According to RPA@r²SCAN, PdSi₂ (space group C2/m) has an enthalpy of formation of -0.11 eV atom⁻¹. At the r²SCAN level, LaInS₃ (space group Cmc2₁) (remark: doubtful: it includes the strain energy of another functional's geometry) shows an enthalpy of formation of -1.56 eV atom⁻¹. At the SevenNet-l3i5 (machine-learned potential) level, CsZn₂I₅ (space group C2) shows an enthalpy of formation of -0.99 eV atom⁻¹. According to r²SCAN, RbK4CuBi2 (space group R-3m) has an enthalpy of formation of -0.42 eV atom⁻¹. According to HSE, YCrRh₆ (space group P4/mmm) has an enthalpy of formation of -0.22 eV atom⁻¹. According to rev-vdW-DF2, LaIrGaSi (space group Cmcm) has an enthalpy of formation of -0.82 eV atom⁻¹. Experiment gives BaMoO4 (I41/a) a formation enthalpy of -373.8 kcal/mol (298 K). According to GGA-PBEsol, scheelite-type barium molybdate(VI) has an enthalpy of formation of -2.64 eV atom⁻¹. According to LDA, CaMnIrGe₂ (space group I4̄m2) has an enthalpy of formation of -0.53 eV atom⁻¹. At the r²SCAN level, CuAl₂PSe₂ (space group I4̄m2) shows an enthalpy of formation of -0.74 eV atom⁻¹. According to AM05, Ti₄C₃O (space group Cmmm) (remark: doubtful: it includes the strain energy of another functional's geometry) has an enthalpy of formation of -1.46 eV atom⁻¹. According to RPA@PBEsol, Mn₂CoNi (space group Cmmm) (remark: doubtful: it includes the strain energy of another functional's geometry) has an enthalpy of formation of 0.10 eV atom⁻¹. At the SevenNet-l3i5 (machine-learned potential) level, Cd5Hg2Se7 (space group R3m) shows an enthalpy of formation of -0.51 eV atom⁻¹. According to LDA, Ta2Co3Al (space group P4/mmm) (remark: doubtful: it includes the strain energy of another functional's geometry) has an enthalpy of formation of -0.35 eV atom⁻¹. At the AM05 level, Ba₂CoOsO₆ (space group Fm3̄m) (remark: not the ground state; doubtful: it includes the strain energy of another functional's geometry) shows an enthalpy of formation of -1.75 eV atom⁻¹. According to HSE, HfTiTl₄Al₆ (space group I4̄2m) has an enthalpy of formation of 0.02 eV atom⁻¹. At the HSE06+D3(BJ) level, Cu2ZrTe3 (space group P21/m) (remark: doubtful: it includes the strain energy of another functional's geometry) shows an enthalpy of formation of -0.56 eV atom⁻¹.